First-principles data

r²SCAN+rVV10 run on Zn2CdS2Se (Cm), Ag substitutional on Cd (next to 4 S), site fraction 1/6 (remark: doubtful) finished: net spin moment of the cell = 0.247 μB, largest spin moment on one atom = 0.028 μB
HSEsol run on Cd4Mg2Se2S3Te (Cm) finished: calculated band gap = 1.67 eV
vdW-DF run on In2ZnSe2S2 (Cmm2) finished: hole mass (harmonic mean over directions) = 0.374 m_e, shear modulus (Hill average) = 19.35 GPa, Young's modulus (Hill average) = 49.25 GPa, highest zone-centre vibration of the computed cell = 277.4 cm⁻¹, Poisson's ratio (Hill average) = 0.272, longitudinal speed of sound in a polycrystal = 3.772 km/s
HSE06 run on Na (Im-3m), (111) surface, 4.8 Å film (remark: doubtful: the k-mesh, or the interpolation on it, may be too coarse) finished: work function = 2.71 eV; vs measured: Na (Im-3m): work function 2.75 eV (very pure sample)
r²SCAN run on CuIn2AsTe2 (F222) finished: volume = 29.7 Å³/atom
HSEsol run on Al2O3(0 1 0) slab (C2/c), film thickness 5.7 Å finished: ionization energy = 8.22 eV
HSE06 run on ZnIr6Ti5 (C2/m), neutral Zn antisite on the Ir site (next to 4 Ir, 6 Ti and 2 Zn), 24-atom cell, chemical potentials of the pure elements (remark: doubtful: it includes the strain energy of another functional's geometry) finished: defect formation energy = 1.66 eV
HSE12s run on InCu2Se2S(0 1 0) slab (Cc), film thickness 17.6 Å (remark: doubtful: it includes the strain energy of another functional's geometry) finished: surface energy = 0.46 J/m2
r²SCAN+SOC run on SnRhLu (P-62m) finished: density of states within about 0.2 eV of the Fermi level = 0.546 states/eV per atom
MS1 run on HfTa2VC3 (R3m), neutral C vacancy (next to 6 Ta), 28-atom cell finished: density of states within about 0.4 eV of the Fermi level = 0.487 states/eV per atom
r²SCAN+D4 run on AlIn5P6 (Pmm2), neutral Al antisite on the P site (site 3 of 4), 24-atom host supercell (remark: doubtful: the moment doesn't fit the electron count, so bands are partly filled on this k-mesh) finished: net spin moment of the cell = 0.767 μB, largest spin moment on one atom = 0.061 μB
TM run on Al2Cu2NiRhHf2 (P-4m2), Ru substitutional on Rh, site fraction 1/4 finished: density of states within about 0.4 eV of the Fermi level = 0.527 states/eV per atom
r²SCAN+SOC run on In2RhMg6 (P31m), Cd substitutional on In, site fraction 1/12 (remark: doubtful) finished: density of states within about 0.4 eV of the Fermi level = 0.352 states/eV per atom
HSE12 run on AlP3(11-20) slab (R-3m), film thickness 10.6 Å (remark: doubtful: it includes the strain energy of another functional's geometry) finished: surface energy = 0.73 J/m2
r²SCAN run on TlHgRbCl6 (P312), neutral Tl self-interstitial, 27-atom cell, chemical potentials of the pure elements finished: defect formation energy = -0.40 eV
PBEsol run on La3Te2S (P-3m1), neutral La vacancy (next to 6 Te), 24-atom cell, from the pure elements finished: defect formation energy = 1.70 eV
SCAN+rVV10 run on Mo11V, film, in (001) orientation,, ~13 Å slab cut parallel to {110} of the cubic parent structure, with W occupying the outermost Mo sites (remark: doubtful) finished: density of states within about 0.2 eV of the Fermi level = 0.655 states/eV per atom
PBEsol run on BiZr8(0 0 1) slab (I4/mmm), film thickness 4.2 Å finished: work function = 3.66 eV
PBEsol run on Ta3NbRu4 (I4/mmm) finished: density of states within about 0.4 eV of the Fermi level = 0.997 states/eV per atom
PBEsol run on Rb2MgZn2Se4 (C2/m), (010) surface, 6.0 Å film finished: ionization energy = 3.65 eV
HSE06 run on CrRbSe2 (R-3m), neutral Cr self-interstitial, 28-atom host supercell finished: calculated gap between filled and empty levels = 1.064 eV, net spin moment of the cell = 21 μB, largest spin moment on one atom = 3.240 μB
r²SCAN run on W4NbTiN6 (Pmm2), neutral Ti monovacancy, 48-atom cell, chemical potentials of the pure elements finished: defect formation energy = 1.81 eV
r²SCAN run on YScO4 (Cm), Ca substituting for Y, 1 in 4 finished: net spin moment of the cell = 0.999 μB, largest spin moment on one atom = 0.139 μB
r²SCAN0 run on In2AlGaP2As2 (P2) finished: energy of mixing from InGaPAs and InAlPAs in the P2221 structure = 1.081 meV/atom